## Sc2ZrN2 [Immm]
r2SCAN+rVV10 results
volume: 14.1 Å³/atom